First-principles data

| formula | space group | functional | K_0 [GPa] |
|---|---|---|---|
| LuAl2GaO6 | Cm | MACE-MPA-0+D3(BJ) (machine-learned potential) | 162 |